DFT results

Q: What does r²SCAN give for Ru2CoZrB [#123]?
A: The theoretical band-gap energy is 0.0 eV.

Task: estimate the r²SCAN result for GaAu2Ti2 [#65].
Answer: theoretical band-gap energy 0.0 eV

Task: estimate the HSE result for Np2LaK3Te6 [#12].
Answer: theoretical band-gap energy 1.5 eV

Task: estimate the r²SCAN result for In13Pt9Ba4 [#187].
Answer: theoretical band-gap energy 0.0 eV

Q: What does HSE give for InFeF6 [#163]?
A: The theoretical band-gap energy is 5.4 eV.

Task: estimate the HSE result for GaYI [#164].
Answer: theoretical band-gap energy 0.0 eV

Q: What does r2SCAN+rVV10 give for In2Eu6NH [#225]?
A: The theoretical band-gap energy is 0.0 eV.

Q: What does GW (G₀W₀@HSE06) give for WCrO4 [#65]?
A: The theoretical band-gap energy is 1.1 eV.

Task: estimate the HSE result for K2Cd(N3)4 [C2/m].
Answer: theoretical band-gap energy 4.1 eV

Task: estimate the HSE result for maghrebite (MgAl2(AsO4)2(OH)2·8H2O).
Answer: theoretical band-gap energy 6.3 eV

Q: What does HSE give for ScMnRbSe3 [#63]?
A: The theoretical band-gap energy is 2.6 eV.

Q: What does r²SCAN give for RhCa2Sr [#62]?
A: The theoretical band-gap energy is 0.0 eV.

Q: What does HSE give for MnCdNa2Br6 [#146]?
A: The theoretical band-gap energy is 3.5 eV.

Q: What does HSE give for BiLuTe3 [#160]?
A: The theoretical band-gap energy is 1.4 eV.

Task: estimate the HSE result for V3Ti2KO12 [#167].
Answer: theoretical band-gap energy 3.6 eV

Q: What does r²SCAN give for CaPd4Ge2 [P42/mnm]?
A: The theoretical band-gap energy is 0.0 eV.

Task: estimate the HSE result for CuCoNa2H6 [#164].
Answer: theoretical band-gap energy 1.9 eV

Task: estimate the r²SCAN result for InPd6Ca [#187].
Answer: theoretical band-gap energy 0.0 eV

Task: estimate the HSE result for Na2PbNpCl8 [P2/m].
Answer: theoretical band-gap energy 2.1 eV

Q: What does HSE give for FeRbCs2Cl6 [#225]?
A: The theoretical band-gap energy is 3.4 eV.

Task: estimate the HSE result for TcRbO3 [#2].
Answer: theoretical band-gap energy 2.6 eV

Q: What does GW (G₀W₀@r2SCAN) give for Zr2PdAgF11 [#12]?
A: The theoretical band-gap energy is 4.8 eV.

Q: What does HSE give for HgGaBr [P3m1]?
A: The theoretical band-gap energy is 0.1 eV.

Task: estimate the HSE result for Ag2BaTe2 [#139].
Answer: theoretical band-gap energy 1.5 eV